Computed values

compound & symmetry & functional & result \\
\hline
V12Ge3Si & Pmmm & r2SCAN & formation energy -0.42 eV/atom \\
potassium barium tin telluride (K2BaSnTe4) & No. 121 & r2SCAN+rVV10 & mean electron effective mass 0.41 m_e \\
C5H5AgO4 & P21 & r2SCAN+rVV10 & mean electron effective mass 8.20 m_e \\
C18H24N2O4 & P-1 & r2SCAN+rVV10 & electron density of states mass 4.2 m_e; effective density of conduction states at 300 K 2.2e+20 per cm³; distance to the next conduction band 0.19 eV; hole mass 15 m_e; hole density of states mass 13 m_e; effective density of valence states at 300 K 1.2e+21 per cm³ \\
lithium yttrium telluride (LiY2Te3) & No. 71 & r2SCAN+rVV10 & interband ε2 (3 eV) 5.3; interband ε2 (5 eV) 8.6 \\
C14 HfAl2 & P63/mmc & r2SCAN & electrons per atom (filled shells, Hf 5d) 3.2; band centre from the Fermi level (filled shells, Hf 5d) -1.99 eV; electrons per atom (filled shells, Al 3p) 2.3; band centre from the Fermi level (filled shells, Al 3p) -4.03 eV \\
Zr-Fe-Ir compound Zr3Fe8Ir & No. 160 & r2SCAN & nearest neighbours (Fe–Fe) 2.45 Å; nearest neighbours (Zr–Fe) 2.80 Å; nearest neighbours (Fe–Ir) 2.85 Å \\
barium palladium chromium oxide (BaPdCr2O8) & No. 147 & r2SCAN & field gradient Vzz (Ba) -7.71 ×10²¹ V/m²; field gradient's asymmetry (Ba) 0.00; quadrupole coupling size (Ba) 44.0 MHz; highest NQR line (Ba) 22.0 MHz; field gradient Vzz (Cr) 2.30 ×10²¹ V/m²; field gradient's asymmetry (Cr) 0.00 \\